r²SCAN gives cubic FeMg3O4 (No. 221) a net magnetic moment μ of 0.50 μB per atom.
GAM predicts that tetragonal CuNi3Fe2 (No. 123) has a net magnetic moment μ of 1.21 μB per atom.
DFT-LDA gives the (1 0 0) surface of orthorhombic cobalt monosilicide (CoSi) (No. 62) (5.3 Å film) a net magnetic moment μ of 0.37 μB per atom.
GGA-PBEsol predicts that monoclinic NiCo4RuFe4 (No. 6) (remark: doubtful) has a net magnetic moment μ of 1.84 μB per atom.
rVV10 gives a 2D slab of orthorhombic CoSeBr (No. 59) (1 layer) a net magnetic moment μ of 0.03 μB per atom.
HSE predicts that the (1 0 1) surface of tetragonal manganese aluminum (MnAl) (No. 123) (10.7 Å film) has a net magnetic moment μ of 1.72 μB per atom.
HSEsol predicts that CsCrTe2 (R-3m) has a net magnetic moment μ of 0.75 μB per atom.
r2SCAN+rVV10 predicts that clinopyroxene CoSrGe2O6 has a net magnetic moment μ of 0.30 μB per atom.
BEEF-vdW predicts that the (001) surface of Ir2NiO6 (P42/mnm) (4.6 Å film) (remark: doubtful) has a net magnetic moment μ of 0.22 μB per atom.
GGA-PBEsol predicts that cubic RuCaSrBaO6 (No. 216) (remark: not the ground state) has a net magnetic moment μ of 0.19 μB per atom.
r2SCAN+rVV10 predicts that monoclinic Ni2Co (No. 15) has a net magnetic moment μ of 1.11 μB per atom.
HSE12 predicts that orthorhombic Fe2GeO5 (No. 63) has a net magnetic moment μ of 1.25 μB per atom.
GGA-PBEsol gives tetragonal Al2AgMn (No. 123) a net magnetic moment μ of 0.47 μB per atom.
r2SCAN+rVV10 gives the (0 1 0) orthorhombic CrIn2TeO8 surface (No. 65) (10.3 Å film) a net magnetic moment μ of 0.17 μB per atom.
HSE predicts that NbCr2SeS5 (Cm) has a net magnetic moment μ of 0.59 μB per atom.
B3PW91 gives monoclinic CoBaS2O8 (No. 12) a net magnetic moment μ of 0.25 μB per atom.
WC gives the (10-10) hexagonal CuNi surface (No. 194) (8.6 Å film) (remark: doubtful: the smearing may have much effect on the result) a net magnetic moment μ of 0.00 μB per atom.
r²SCAN predicts that tetragonal Al5Ru2Mn (No. 139) has a net magnetic moment μ of 0.24 μB per atom.
GGA-PBEsol gives the (100) surface of NpIr2Si2 (P4/nmm) (8.2 Å film) (remark: not the ground state) a net magnetic moment μ of 0.76 μB per atom.
r²SCAN predicts that hexagonal cesium trichlorovanadate(II) (remark: not the ground state) has a net magnetic moment μ of 0.60 μB per atom.
vdW-DF-C09 gives the (1 1 0) tetragonal Co5Fe surface (No. 123) (3.5 Å film) a net magnetic moment μ of 1.93 μB per atom.
GGA-PBEsol predicts that cubic CuFeHf2 (No. 225) has a net magnetic moment μ of 0.06 μB per atom.
HISS predicts that monoclinic FeNa3SiCO7 (No. 11) (remark: not the ground state) has a net magnetic moment μ of 0.38 μB per atom.
r2SCAN+rVV10 predicts that the (0 0 1) cubic Al12V surface (No. 204) (7.5 Å film) has a net magnetic moment μ of 0.11 μB per atom.